Calculated properties

[LDA] orthorhombic tridymite (silica) (C2221, no. 20): formation energy from the elements = -2.99 eV/atom; vs measured: SiO2 (alpha quartz, P3121): formation enthalpy -910.7 kJ/mol (single crystal, 298.15 K)
[vdW-DF-cx] GeSn2N4 (P21/m, no. 11), (0 1 0) surface plane, 8.3 Å thin film (remark: doubtful: it includes the strain energy of another functional's geometry): specific surface energy = 1.67 J/m2
[LDA] Cd3PbSn2S6 (Pm): harmonic average of the effective mass of holes over crystal directions = 0.549 m_0
[GGA-PBE] CuCaF4 (I4/mcm, no. 140), neutral point defect Ca_Cu, relative to the pure elements, supercell of 24 atoms: energy of formation = -6.40 eV
[GGA-PBEsol] MgPb4SnSe6 (P2/m) (remark: doubtful: it includes the strain energy of another functional's geometry): formation energy from the elements = -0.61 eV/atom
[GGA-PBE] GaB2P3 (P21, no. 4), point defect Ge_Ga, 1 of 4 replaced: a-axis length = 3.375 Å, unit-cell edge length b = 5.596 Å, lattice parameter c = 9.300 Å, ⟨d⟩ from the doped site to its 4 NNs = 2.348 Å, change in cell volume per atom = 0.039 %
[r2SCAN+D3(BJ)] ZrHfSe3Te (Pm, no. 6), point defect Nb_Zr, 1 of 4 replaced (remark: doubtful): electronic density of states near the Fermi level (within about 0.4 eV) = 0.238 states/eV per atom
[GGA-PBE] In2PSb (R3m), S substituting for Sb, 1 in 7: electronic density of states near the Fermi level (within about 0.4 eV) = 0.120 states/eV per atom
[HSE06@PBE] GeSiO4 (Cmmm): theoretical band gap E_g = 5.13 eV
[HSE06@PBE] Ba2OS (P3m1), (11-20) surface, 9.2 Å film: theoretical minimum vertical band gap = 3.076 eV
[GGA-PBE] CoPtOSe (R3m, no. 160), (11-20) surface plane, 9.2 Å thin film: electronic density of states near the Fermi level (within about 0.2 eV) = 0.849 states/eV per atom
[GGA-PBEsol] IrNbTa2 (Fm-3m, no. 225), neutral point defect Ir_Nb, relative to the pure elements, supercell of 32 atoms: energy of formation = 0.44 eV